Simulation summary

We ran HISS on the (100) facet of AsAu2RbS4 (I222) (9.3 Å film) and found that its electron affinity is 3.9 eV.